Calculated properties

DFT-HSE06 predicts that Os substituting for Si in β-Si3N4 [P63/m, hexagonal] (charge +2, spin 1, about Cs symmetry, nucleus: Os with 4 N at 1.81 to 1.89 Å, part of the defect and with the most spin) (remark: transition-metal guests' couplings missed their lab check; the ground state is unsure; the orbital term is left out, and may be large; the isotropic part lacks core polarization; in a test radical the isotropic part was over 25% off the all-electron value) has an axial ¹⁸⁹Os hyperfine coupling b (A∥ = a + 2b) of -21.7 MHz.
DD-PBE0 on HSE06 geometries gives Os substituting for Ga in Ga1 In1 O4 Zn1 [P2/m, monoclinic] (Ga and Zn ordered in rows, charge 0, spin 3/2, about Cs symmetry, nucleus: Os with 5 O at 1.95 to 2.22 Å, part of the defect and with the most spin) (remark: transition-metal guests' couplings missed their lab check; the orbital term is left out, and may be large; the isotropic part lacks core polarization) an axial ¹⁸⁹Os hyperfine coupling b (A∥ = a + 2b) of -31.9 MHz.
PBEsol on HSE06 geometries gives Os substituting for Ti in rutile TiO2 (charge +3, spin 1/2, about D2h symmetry, nucleus: Os with 6 O at 1.84 to 1.88 Å, part of the defect and with the most spin) (remark: transition-metal guests' couplings missed their lab check; the orbital term is left out, and may be large; the isotropic part lacks core polarization) an axial ¹⁸⁹Os hyperfine coupling b (A∥ = a + 2b) of -75.2 MHz.